{"formula": "Ca2(O2)F2", "sg": "C2/m", "xc": "r²SCAN", "electron effective mass [mₑ]": 1.50}
{"formula": "Sr2FeN2", "sg": "C2/m", "xc": "r²SCAN", "max. atomic-sphere spin moment m_s [Bohr magnetons]": 2.59}
{"formula": "Zr₃BiF₁₅", "sg": "P1̄, #2", "xc": "r²SCAN", "theoretical band gap E_g [eV]": 5.80}
{"formula": "Pd₆HfGe", "sg": "Cmmm, #65", "xc": "r²SCAN", "unscreened free-carrier plasma energy ħω_p [eV]": 2.90, "unscreened plasma energy (minimum over polarisation directions) [eV]": 2.71, "lowest plasmon excitation energy [eV]": 10.34, "solar absorptance of an opaque sample [%]": 42, "luminous transmittance of a 10 nm thick film [%]": 16, "hyperbolic bandwidth [eV]": 0.00}
{"formula": "CuTiGeSi", "sg": "P4/nmm, #129", "xc": "r²SCAN", "density of states at the Fermi level [per eV per atom]": 0.48}
{"formula": "LaPdBi", "sg": "P63/mmc", "xc": "r2SCAN+rVV10", "distance between the nearest palladium and bismuth atoms [Å]": 2.73, "distance between the nearest lanthanum and palladium atoms [Å]": 3.41}
{"formula": "AgPt₂V", "sg": "P4/mmm, #123", "xc": "r²SCAN", "bulk resistivity times mean free path along the axis where the product is largest [×10⁻¹⁶ Ω m²]": 15.1}
{"formula": "SnNa₈Si₆O₁₈", "sg": "R3̄m, #166", "xc": "r²SCAN", "electron DOS mass m_de [mₑ]": 0.50, "effective conduction band density of states (300 K) [cm^-3]": 8.8e+18, "energy offset of the second conduction band from the first [eV]": 1.43, "effective mass (holes) [mₑ]": 10, "DOS effective mass m*_DOS (holes) [mₑ]": 17, "effective valence band density of states (300 K) [cm^-3]": 1.7e+21}
{"formula": "MoCs₆P₄", "sg": "P6₃mc, #186", "xc": "r2SCAN+rVV10", "average volume per atom [A^3/atom]": 38.7}
{"formula": "Ga₈Ag₃Ho₃", "sg": "Immm, #71", "xc": "r²SCAN", "Drude plasma energy ħΩ_p [eV]": 3.03, "rms electron group velocity at E_F [×10⁵ m/s]": 5.93, "product of electrical resistivity ρ and carrier mean free path λ [×10⁻¹⁶ Ω m²]": 34.0, "minimum unscreened plasma frequency [eV]": 2.35, "maximum Drude plasma frequency [eV]": 3.42, "best-axis ρλ [×10⁻¹⁶ Ω m²]": 28.6}
{"formula": "Cs2PaUSe6", "sg": "Fm-3m", "xc": "r2SCAN+rVV10 shifted to the HSE06 gap", "coefficient of direct absorption for 589 nm light [per μm]": 24, "photovoltaic efficiency limit of a 0.5 μm film from direct optical transitions [%]": 30.8}
{"formula": "InCuHf₄", "sg": "P4/mmm, #123", "xc": "r²SCAN", "N_5d(E_F) of Hf in states/(eV·Hf atom)": 0.67, "N_3d(E_F) of Cu in states/(eV·Cu atom)": 0.089, "N_5s(E_F) of In in states/(eV·In atom)": 0.066, "N_5p(E_F) of In in states/(eV·In atom)": 0.42}
{"formula": "RhCaSi₂", "sg": "Cmcm, #63", "xc": "r²SCAN", "EFG V_zz (Ca) [×10²¹ V/m²]": 1.70, "quadrupole asymmetry parameter for calcium": 0.08, "magnitude of C_Q(Ca) [MHz]": 1.67, "highest-frequency Ca NQR line [MHz]": 0.359, "EFG V_zz (Rh) [×10²¹ V/m²]": 5.34, "quadrupole asymmetry parameter for rhodium": 0.39}
{"formula": "CuCr2O7·2H2O", "sg": "P21/c", "xc": "r2SCAN+U+rVV10", "mean Cu spin magnetic moment including the spin polarization it induces [Bohr magnetons]": 1}
{"formula": "MnZr₃Hf₃Te₂", "sg": "P6̄2m, #189", "xc": "r²SCAN", "magnetization [T]": 0.15, "spin polarization at the Fermi level [%]": -4}
{"formula": "Rh₇Sb", "sg": "Fm3̄m, #225", "xc": "r²SCAN", "mean Bader atomic volume of rhodium [Å^3]": 14.4, "mean Bader atomic volume of antimony [Å^3]": 14.6}